Simulation summary

[rev-vdW-DF2//r2SCAN+rVV10] Ge(110), with one H on each top Ge atom, after replacing 0.7 H per nm² by Br, 1.36 nm² cell (remark: r2SCAN+rVV10 missed its lab check on level shifts): vacuum level shift relative to the unmodified surface, referenced to the electrostatic potential deep in the slab = 0.23 eV
[HSE06//r2SCAN+rVV10] initially bare tetragonal SrTiO3(001), SrO-ended, after replacing 9.9 O per nm² by S, lateral cell area of 1.21 nm² (remark: the slab may be too thin; this coverage is unstable against its neighbours, or a lower structure was missed): vacuum level shift relative to the unmodified surface, referenced to the electrostatic potential deep in the slab = 3.36 eV